r²SCAN-L run on Mg2Pd9In intermetallic in P4/mmm, no. 123, neutral Mg_Pd (site 3 of 4), relative to the pure elements, supercell of 24 atoms (remark: doubtful: it includes the strain energy of another functional's geometry) finished: defect formation energy = -0.9 eV
r²SCAN+D3(BJ) run on CsRbSn2O3 in R-3m, neutral Rb vacancy, 28-atom cell, from the pure elements finished: defect formation energy = 3.1 eV
mBEEF run on copper(I) telluride in C2/m, no. 12, neutral v_Te, 24-atom supercell, Te-rich conditions (remark: doubtful: it includes the strain energy of another functional's geometry) finished: defect formation energy = 1.5 eV
revTPSS run on ytterbium ruthenium silicide (YbRu2Si2) in I4/mmm, no. 139, neutral v_Yb, relative to the pure elements, supercell of 25 atoms (remark: doubtful: it includes the strain energy of another functional's geometry) finished: defect formation energy = 4.8 eV
DFT-r2SCAN run on La8Ir3RhAu3 intermetallic in R-3m, no. 166, neutral v_La (6-fold site), relative to the pure elements, supercell of 30 atoms finished: defect formation energy = 3.3 eV
PET-OMAD-S (machine-learned potential) run on Ru5Rh4Pt in Pm, neutral Ru vacancy (site 3 of 5), 40-atom cell, from the pure elements finished: defect formation energy = 2.2 eV
MACE-MPA-0 (machine-learned potential) run on magnesium zinc tin oxide (MgZnSn3O8) in Cm, no. 8, neutral Sn_i, relative to the pure elements, supercell of 26 atoms finished: defect formation energy = 3.2 eV
DFT-HSE06 run on Ta5Mo3 in Pmm2, neutral Ta-on-Mo antisite (next to 4 Mo and 4 Ta), 32-atom cell, Mo-rich (remark: doubtful: it includes the strain energy of another functional's geometry) finished: defect formation energy = 0.4 eV
DFT-PBEsol run on Cd2Zn5S7 in R3m, neutral Zn vacancy (site 1 of 5), 42-atom cell, from the pure elements finished: defect formation energy = 4.0 eV
PBEsol+SOC run on Sn2Ge3Si7 in Pm, no. 6, neutral v_Ge (site 3 of 3), relative to the pure elements, supercell of 24 atoms (remark: doubtful: it includes the strain energy of another functional's geometry) finished: defect formation energy = 2.1 eV
rVV10 run on Pt5S4Se3Te3 in P3m1, no. 156, neutral Te_i, relative to the pure elements, supercell of 45 atoms (remark: doubtful: the cell, or its vacuum, may be too small for this result) finished: defect formation energy = 2.4 eV
DFT-r2SCAN run on potassium sodium tin chloride (KNaSn2Cl6) in R3, no. 146, neutral Na_Sn (3-fold site), relative to the pure elements, supercell of 30 atoms (remark: doubtful: it includes the strain energy of another functional's geometry) finished: defect formation energy = -1.5 eV